According to r2SCAN+rVV10, the band of the antisymmetric deformation of CH3 bonded to Si (6 modes per cell) at the reacting site before the step O-SiMe3* + WF6 → O-WF5* + SiMe3F (earlier: SiMe3(NMe2) binds at O-H and loses NMe2 as HNMe2) on hydroxylated (101) face of α-cristobalite SiO2 with 4.9 OH nm⁻² present as single silanols (1.6 nm² per periodic cell) (remark: such values missed their lab check in r2SCAN+rVV10) has a mean harmonic wavenumber weighted by IR intensity of 1456 cm^-1 and a harmonic wavenumber with deuterium substituted for hydrogen of 1049 cm^-1. According to RPBE at r2SCAN's lattice, N on O's site next to Si on Hf's site in HfO2 (Pca21) (charge -1, at a 4-fold site of O, C1 symmetry, local vibrational mode: the highest of 3) (remark: its lab check passed, but had no case like this; the structure may be metastable in r2SCAN) has a harmonic vibrational wavenumber of 858 cm^-1. According to r2SCAN+rVV10, a gain peak (mostly the antisymmetric C-H stretch of CH3 bonded to Si) in the infrared difference spectrum (after less before, reacting groups only, field normal to the surface, 20 cm-1 line width) of the step SiMe3(NMe2) → SiMe3* + NMe2* on pristine β-Si3N4(0001) (1.5 nm² per periodic cell) (remark: such values missed their lab check in r2SCAN+rVV10; the product may have lower forms) has an ω_harm of 3187 cm^-1.